First-principles data

| Formula | Space group | Case | Method | Work function [eV] |
|---|---|---|---|---|
| PtRu6 (11-20) surface | R-3m | d_slab = 4.0 Å | r2SCAN+SOC | 4.51 |
| GeLaRh (010) surface | C2/m | d_slab = 8.8 Å | DFT-HSE06 | 3.62 |
| CoMo5Ta6 (001) surface | Immm | d_slab = 20.2 Å | DFT-PBEsol | 4.76 |
| Sr2Pd4P3 | I-4m2 | (100) surface, 4.2 Å film | DFT-PBEsol | 3.83 |